DFT results

ScGa2RhO6 (space group P-3m1, trigonal), temperature: 300 by HSE -> component of the lattice thermal conductivity tensor along c at 300 K (DFT-HSE06, BTE) 18.86 W/(m·K)
Pm2GeO5 (space group P2_1/c, monoclinic), temperature: 300 by HSE -> component of the lattice thermal conductivity tensor along c at 300 K (DFT-HSE06, BTE) 2.50 W/(m·K)
Li2CuVSe2S2 (space group Cmm2, orthorhombic), temperature: 300 by HSE -> component of the lattice thermal conductivity tensor along c at 300 K (DFT-HSE06, BTE) 8.15 W/(m·K)
ZnO (space group F-43m), temperature: 300 by HSE -> component of the lattice thermal conductivity tensor along c at 300 K (DFT-HSE06, BTE) 59.64 W/(m·K); vs observed: ZnO (P63mc): thermal conductivity = 54 W/(m K) (single crystal, along c, 300 K)
BaNb2O6 (space group Pbcn, orthorhombic), temperature: 300 by HSE -> component of the lattice thermal conductivity tensor along c at 300 K (DFT-HSE06, BTE) 2.93 W/(m·K)
BaLaBiTe (space group P4/mmm, tetragonal), temperature: 300 by HSE -> component of the lattice thermal conductivity tensor along c at 300 K (DFT-HSE06, BTE) 4.22 W/(m·K)
DySi3O (space group P-3m1, trigonal), temperature: 300 by HSE -> component of the lattice thermal conductivity tensor along c at 300 K (DFT-HSE06, BTE) 4.66 W/(m·K)
CsHf2V3O12 (space group R-3c, rhombohedral), temperature: 300 by HSE -> component of the lattice thermal conductivity tensor along c at 300 K (DFT-HSE06, BTE) 1.43 W/(m·K)
Be2Si7S16 (space group I-42m, tetragonal), temperature: 300 by HSE -> component of the lattice thermal conductivity tensor along c at 300 K (DFT-HSE06, BTE) 7.26 W/(m·K)
ScGaO3 (space group C2/m, monoclinic), temperature: 300 by HSE -> component of the lattice thermal conductivity tensor along c at 300 K (DFT-HSE06, BTE) 19.05 W/(m·K)
RaNiO3 (space group P6_3/mmc, hexagonal), temperature: 300 by HSE -> component of the lattice thermal conductivity tensor along c at 300 K (DFT-HSE06, BTE) 56.98 W/(m·K)
PbFCl-type YOCl, temperature: 300 by HSE -> component of the lattice thermal conductivity tensor along c at 300 K (DFT-HSE06, BTE) 1.26 W/(m·K)
LiVRuSi (space group F-43m, cubic), temperature: 300 by HSE -> component of the lattice thermal conductivity tensor along c at 300 K (DFT-HSE06, BTE) 35.38 W/(m·K), increase in lattice thermal conductivity on isotopic purification at 300 K (HSE06) 12.1 %
LaZnSiH (space group P3m1, trigonal), temperature: 300 by HSE -> component of the lattice thermal conductivity tensor along c at 300 K (DFT-HSE06, BTE) 6.47 W/(m·K)
Ti4TeO11 (space group P-1), temperature: 300 by HSE -> component of the lattice thermal conductivity tensor along c at 300 K (DFT-HSE06, BTE) 2.76 W/(m·K)
TlBaLaSc2Se2S4 (space group Cc), temperature: 300 by HSE -> component of the lattice thermal conductivity tensor along c at 300 K (DFT-HSE06, BTE) 0.72 W/(m·K)
PaBO4 (space group I41/amd), temperature: 300 by HSE -> component of the lattice thermal conductivity tensor along c at 300 K (DFT-HSE06, BTE) 15.12 W/(m·K)
LaErSc2O6 (space group Pmc2_1, orthorhombic), temperature: 300 by HSE -> component of the lattice thermal conductivity tensor along c at 300 K (DFT-HSE06, BTE) 2.38 W/(m·K)
KGa3Al2SnP6 (space group P3m1, trigonal), temperature: 300 by HSE -> component of the lattice thermal conductivity tensor along c at 300 K (DFT-HSE06, BTE) 2.24 W/(m·K)
CsSiAsTe (space group P6_3mc, hexagonal), temperature: 300 by HSE -> component of the lattice thermal conductivity tensor along c at 300 K (DFT-HSE06, BTE) 1.67 W/(m·K)
spinel MgGa2O4, temperature: 300 by HSE -> component of the lattice thermal conductivity tensor along c at 300 K (DFT-HSE06, BTE) 22.27 W/(m·K); vs observed: thermal conductivity = 16.26 W/(m K) (spinel, single crystal, 298 K)
Be2Ge5N8 (space group Pmn2_1, orthorhombic), temperature: 300 by HSE -> component of the lattice thermal conductivity tensor along c at 300 K (DFT-HSE06, BTE) 55.43 W/(m·K)
ZnSi2Se (space group R3m, rhombohedral), temperature: 300, grain: 20 by HSE -> component of the lattice thermal conductivity tensor along c at 300 K (DFT-HSE06, BTE) 17.98 W/(m·K)
orthorhombic Sr2ScGaO5, temperature: 300 by HSE -> component of the lattice thermal conductivity tensor along c at 300 K (DFT-HSE06, BTE) 3.00 W/(m·K)